Calculated properties

With optB88-vdW on rev-vdW-DF2 geometries, we obtain for an ordered monolayer of the alkyne C10H18 (R-C≡CH → RCC* + ½ H2, R = octyl) on bare Cu(100) (remark: not checked against measurements; a small difference, which magnifies errors) a ΔE_rxn per additional molecule for a coverage change from 3.94 to 4.51 nm⁻² (exothermic if negative) of -1.5 eV and a ΔE_rxn per additional molecule for a coverage change from 4.51 to 5.26 nm⁻² (exothermic if negative) of -1.8 eV. Calculations on an ordered monolayer of the thiol C11H24OS (R-SH → RS* + H*, R = 11-hydroxyundecyl, H* on a surface anion) on bare anatase TiO2(101) with r2SCAN+rVV10 on rev-vdW-DF2 geometries (remark: not checked against measurements; a small difference, which magnifies errors; at one density or more, protons moved, so the layer isn't quite the equation's product) yield a ΔE_rxn per additional molecule for a coverage change from 2.58 to 3.45 nm⁻² (exothermic if negative) of -1.5 eV and a ΔE_rxn per additional molecule for a coverage change from 3.45 to 5.17 nm⁻² (exothermic if negative) of -2.1 eV. With r2SCAN+rVV10 on rev-vdW-DF2 geometries, we obtain for an ordered monolayer of the thiol C6H5F9S (R-SH → RS* + H*, R = 1H,1H,2H,2H-perfluorohexyl, H* on a surface anion) on bare monoclinic HfO2(-111) (remark: not checked against measurements; a small difference, which magnifies errors; at one density or more, protons moved, so the layer isn't quite the equation's product) a ΔE_rxn per additional molecule for a coverage change from 2.29 to 3.44 nm⁻² (exothermic if negative) of -1.3 eV. With BEEF-vdW on rev-vdW-DF2 geometries, we obtain for an ordered monolayer of the phosphonic acid C4H11O3P (R-PO(OH)2 → RPO3* + H2, R = butyl) on clean W(110) (remark: not checked against measurements; a small difference, which magnifies errors) a ΔE_rxn per additional molecule for a coverage change from 3.54 to 4.04 nm⁻² (exothermic if negative) of -3.5 eV and a ΔE_rxn per additional molecule for a coverage change from 4.04 to 4.72 nm⁻² (exothermic if negative) of -2.8 eV. Calculations on an inhibitor layer of (dimethylamino)trimethylsilane (bound by SiMe3(NMe2) + H* → SiC3H9* + C2H7N) on amorphous SiO₂ with 4.1 OH/nm² (cell footprint 1.45 nm²) with rev-vdW-DF2//r2SCAN+rVV10 (remark: r2SCAN+rVV10 missed its lab check on layers' densities and losses; one patch of a glass that a learned potential made; the slab has a lower form) yield a stepwise reaction energy per added molecule for a coverage increase from 0 to 0.7 molecules/nm² of -0.97 eV, a stepwise reaction energy per added molecule for a coverage increase from 0.7 to 1.4 molecules/nm² of -1.00 eV, a stepwise reaction energy per added molecule for a coverage increase from 1.4 to 2.1 molecules/nm² of -0.71 eV, a stepwise reaction energy per added molecule for a coverage increase from 2.1 to 2.8 molecules/nm² of -0.53 eV and a stepwise reaction energy per added molecule for a coverage increase from 2.8 to 3.4 molecules/nm² of -0.02 eV. With BEEF-vdW on rev-vdW-DF2 geometries, we obtain for an ordered monolayer of the carboxylic acid C11H5F17O2 (R-COOH → RCOO* + H*, R = 1H,1H,2H,2H-perfluorodecyl, H* on a surface anion) on bare monoclinic WO3(001) (remark: not checked against measurements; a small difference, which magnifies errors; at one density or more, protons moved, so the layer isn't quite the equation's product) a ΔE_rxn per additional molecule for a coverage change from 1.84 to 3.69 nm⁻² (exothermic if negative) of -1.9 eV. Calculations on an inhibitor layer of pivalic acid (bound by tBuCOOH → C5H9O2* + ½ H2) on clean Ru(0001) (cell footprint 1.57 nm²) with rev-vdW-DF2//r2SCAN+rVV10 (remark: r2SCAN+rVV10 missed its lab check on layers' densities and losses) yield a stepwise reaction energy per added molecule for a coverage increase from 0 to 0.6 molecules/nm² of -1.49 eV, a stepwise reaction energy per added molecule for a coverage increase from 0.6 to 1.3 molecules/nm² of -1.52 eV, a stepwise reaction energy per added molecule for a coverage increase from 1.3 to 1.9 molecules/nm² of -1.49 eV, a stepwise reaction energy per added molecule for a coverage increase from 1.9 to 2.5 molecules/nm² of -1.50 eV, a stepwise reaction energy per added molecule for a coverage increase from 2.5 to 3.2 molecules/nm² of -1.28 eV and a stepwise reaction energy per added molecule for a coverage increase from 3.2 to 3.8 molecules/nm² of -0.47 eV. With r2SCAN+rVV10, we obtain for an inhibitor layer of 1-octanethiol (bound by OctSH → C8H17S* + ½ H2) on clean Mo(110) (cell footprint 1.54 nm²) (remark: this method missed its lab check on layers' densities and losses) a stepwise reaction energy per added molecule for a coverage increase from 3.9 to 4.6 molecules/nm² of -2.65 eV, a stepwise reaction energy per added molecule for a coverage increase from 4.6 to 5.2 molecules/nm² of -2.63 eV, a stepwise reaction energy per added molecule for a coverage increase from 5.2 to 5.9 molecules/nm² of -3.04 eV and a stepwise reaction energy per added molecule for a coverage increase from 5.9 to 6.5 molecules/nm² of 0.26 eV. Calculations on an ordered monolayer of the phosphonic acid C4H11O3P (R-PO(OH)2 → RPO3H* + ½ H2, R = butyl) on clean Ag(111) with rev-vdW-DF2 (remark: not checked against measurements; a small difference, which magnifies errors) yield a ΔE_rxn per additional molecule for a coverage change from 3.47 to 3.97 nm⁻² (exothermic if negative) of -1.8 eV and a ΔE_rxn per additional molecule for a coverage change from 3.97 to 4.63 nm⁻² (exothermic if negative) of -0.7 eV. Calculations on an ordered monolayer of the phosphonic acid C12H27O3P (R-PO(OH)2 → RPO3* + H2, R = dodecyl) on clean Au(111) with optB88-vdW on rev-vdW-DF2 geometries (remark: not checked against measurements; without the herringbone reconstruction; a small difference, which magnifies errors) yield a ΔE_rxn per additional molecule for a coverage change from 3.43 to 3.92 nm⁻² (exothermic if negative) of -0.5 eV and a ΔE_rxn per additional molecule for a coverage change from 3.92 to 4.58 nm⁻² (exothermic if negative) of -0.1 eV. With RPBE//r2SCAN+rVV10, we obtain for an inhibitor layer of methanesulfonic acid (bound by MeSO3H → CH3SO3* + ½ H2) on clean TiN(100) surface (cell footprint 1.78 nm²) (remark: r2SCAN+rVV10 missed its lab check on layers' densities and losses) a stepwise reaction energy per added molecule for a coverage increase from 1.7 to 2.2 molecules/nm² of -1.70 eV, a stepwise reaction energy per added molecule for a coverage increase from 2.2 to 3.4 molecules/nm² of -1.21 eV, a stepwise reaction energy per added molecule for a coverage increase from 3.4 to 3.9 molecules/nm² of -0.87 eV, a stepwise reaction energy per added molecule for a coverage increase from 3.9 to 4.5 molecules/nm² of -0.72 eV, a stepwise reaction energy per added molecule for a coverage increase from 4.5 to 5 molecules/nm² of -0.06 eV and a stepwise reaction energy per added molecule for a coverage increase from 5 to 5.6 molecules/nm² of -0.28 eV. With rev-vdW-DF2, we obtain for an ordered monolayer of the amine C8H19N (R-NH2 → RNH2*, R = octyl) on (1̄11) face of bare monoclinic ZrO₂ (remark: not checked against measurements; a small difference, which magnifies errors) a ΔE_rxn per additional molecule for a coverage change from 2.25 to 4.51 nm⁻² (exothermic if negative) of -1.2 eV. Calculations on an inhibitor layer of pyridine (bound by pyridine → pyridine*) on amorphous Ta₂O₅ with 4.7 OH/nm² (cell footprint 1.27 nm²) with optB88-vdW//r2SCAN+rVV10 (remark: r2SCAN+rVV10 missed its lab check on layers' densities and losses; one patch of a glass that a learned potential made; the slab has a lower form) yield a stepwise reaction energy per added molecule for a coverage increase from 0 to 0.8 molecules/nm² of -1.60 eV. Calculations on an ordered monolayer of the phosphonic acid C12H24F3O3P (R-PO(OH)2 → RPO3H* + H*, R = 12,12,12-trifluorododecyl, H* on a surface anion) on alpha-phase Al₂O₃ with a clean exposed (0001) plane with rev-vdW-DF2 (remark: not checked against measurements; a small difference, which magnifies errors; at one density or more, protons moved, so the layer isn't quite the equation's product; at one density or more, includes a rearrangement of the surface) yield a ΔE_rxn per additional molecule for a coverage change from 2.56 to 3.41 nm⁻² (exothermic if negative) of -2.8 eV. With RPBE//r2SCAN+rVV10, we obtain for an inhibitor layer of ethanol (bound by EtOH → C2H5O* + ½ H2) on clean Co(0001) (cell footprint 1.47 nm²) (remark: r2SCAN+rVV10 missed its lab check on layers' densities and losses) a stepwise reaction energy per added molecule for a coverage increase from 4.1 to 4.8 molecules/nm² of 0.78 eV, a stepwise reaction energy per added molecule for a coverage increase from 4.8 to 5.4 molecules/nm² of 0.83 eV and a stepwise reaction energy per added molecule for a coverage increase from 5.4 to 6.1 molecules/nm² of 1.68 eV. With optB88-vdW//r2SCAN+rVV10, we obtain for an inhibitor layer of butylphosphonic acid (bound by BuPO3H2 → PC4H10O3* + ½ H2) on clean Pt(111) (cell footprint 1.67 nm²) (remark: r2SCAN+rVV10 missed its lab check on layers' densities and losses) a stepwise reaction energy per added molecule for a coverage increase from 0 to 0.6 molecules/nm² of -0.89 eV, a stepwise reaction energy per added molecule for a coverage increase from 0.6 to 1.2 molecules/nm² of -1.33 eV, a stepwise reaction energy per added molecule for a coverage increase from 1.2 to 1.8 molecules/nm² of -1.40 eV, a stepwise reaction energy per added molecule for a coverage increase from 1.8 to 2.4 molecules/nm² of -0.86 eV, a stepwise reaction energy per added molecule for a coverage increase from 2.4 to 3 molecules/nm² of -1.10 eV and a stepwise reaction energy per added molecule for a coverage increase from 3 to 3.6 molecules/nm² of -0.70 eV. With RPBE//r2SCAN+rVV10, we obtain for an inhibitor layer of aniline (bound by aniline → C6H6N* + ½ H2) on clean NiAl(110) surface (cell footprint 0.92 nm²) (remark: r2SCAN+rVV10 missed its lab check on layers' densities and losses) a stepwise reaction energy per added molecule for a coverage increase from 0 to 1.1 molecules/nm² of 0.55 eV, a stepwise reaction energy per added molecule for a coverage increase from 1.1 to 2.2 molecules/nm² of 0.71 eV, a stepwise reaction energy per added molecule for a coverage increase from 2.2 to 3.2 molecules/nm² of 0.62 eV, a stepwise reaction energy per added molecule for a coverage increase from 3.2 to 4.3 molecules/nm² of 0.89 eV and a stepwise reaction energy per added molecule for a coverage increase from 4.3 to 5.4 molecules/nm² of 3.24 eV. With rev-vdW-DF2//r2SCAN+rVV10, we obtain for an inhibitor layer of iodoethane (bound by EtI + H* → C2H5* + HI) on a-Si₃N₄ with an areal density of 4.3 per nm² for NH₂ and 4.3 per nm² for NH (cell footprint 1.16 nm²) (remark: r2SCAN+rVV10 missed its lab check on layers' densities and losses; one patch of a glass that a learned potential made; the slab has a lower form; this layer may not form) a stepwise reaction energy per added molecule for a coverage increase from 0 to 0.9 molecules/nm² of 0.14 eV, a stepwise reaction energy per added molecule for a coverage increase from 0.9 to 1.7 molecules/nm² of 0.19 eV, a stepwise reaction energy per added molecule for a coverage increase from 1.7 to 2.6 molecules/nm² of 0.22 eV, a stepwise reaction energy per added molecule for a coverage increase from 2.6 to 3.4 molecules/nm² of 0.18 eV and a stepwise reaction energy per added molecule for a coverage increase from 3.4 to 4.3 molecules/nm² of 0.11 eV.